Simulation summary

H interstitial defect in the vicinity of the monoclinic ZrO₂(001)/a-SiO₂ interface, 6.3 Å inside a-SiO₂ from interface 1, coordinated by 1 O (q = +1) or 1 Si (q = -1) by HSE06 (remark: one site in one model; shallow levels aren't counted; its depth differs with its charge) → most stable charge state for EF at the valence band maximum of monoclinic ZrO₂ 1 e, charge state of lowest formation energy, Fermi level at the CBM of monoclinic ZrO₂ -1 e